Calculated properties

| formula | symmetry | case | functional | remark | result | experiment |
|---|---|---|---|---|---|---|
| Al3AsSb2 | #156 | Si_Sb (site 4 of 4), 25% Si | DFT (PBEsol) | - | a-axis lattice constant 4.134 angstrom; c 21.03 angstrom; ⟨d⟩ from the doped site to its 4 NNs 2.492 angstrom; ΔV_atom/V_atom -4.368 % | - |
| BaCu3O4 | #65 | V_Cu^0 (site 1 of 2), 32-atom cell, from the pure elements | WC | doubtful: it includes the strain energy of another functional's geometry | defect formation enthalpy ΔHf 0.70 eV | - |
| In6P3As2Sb | #115 | V_In^0 (site 3 of 3), 24-atom cell | DFT (PBEsol) | - | average outward movement of the atoms coordinating the defect site -0.293 angstrom; maximum host-atom displacement 0.337 angstrom | - |
| Mg2ZnO3 | #12 | - | PBE+D3(BJ) | doubtful: it includes the strain energy of another functional's geometry | heat of formation -2.27 eV per atom | - |
| Mg3ZnO4 | #166 | (11-20)-oriented surface, 7.6 Å film | DFT (PBE) | - | electron affinity (EA) 3.36 eV | - |
| rhombohedral GaF3 | - | - | DFT (PBEsol) | - | a-axis lattice constant 4.963 angstrom; c 13.29 angstrom; mass density 4.452 g/cm3; mean distance to the closest neighbouring atom 1.922 angstrom; closest atom–atom distance 1.922 angstrom | a = 5, c = 12.97 Å (VF3 type), density 4.47 g/cm³ (rhombohedral) |
| Ag2CuNiAu4Sn4 | C2/m | - | PET-OMat-S (machine-learned potential) | - | G_Hill 18.01 GPa; isotropic Young's modulus in the Voigt–Reuss–Hill (VRH) scheme 50.04 GPa; highest zone-center phonon frequency of the computed cell 171.8 cm-1; AgCuAu2Sn2–AgNiAu2Sn2 mixing energy (Cmcm endmembers as reference) 2.939 meV per atom; Poisson's ratio (Voigt–Reuss–Hill average) 0.389; polycrystalline P-wave velocity 2.976 km/s | - |
| α-Sr2VO4 | - | - | DFT (PBEsol) | - | heat of formation -2.89 eV per atom | - |